DFT results

an O vacancy with 2 neighboring O replaced by 2 N, near the a-HfO2/a-In2O3 interface (1.0 Å into the amorphous HfO2 from interface 1) was studied in HISS (remark: one site in one model; involves a charge at which two N have bonded as N2 or its anion; the defect moves or rebonds away from this site; an unsure charge correction; its depth differs with its charge; the same calculation in HSE06 missed its lab check), where its transition level above valence band of amorphous In2O3 (+6/+5) equals 2.64 eV.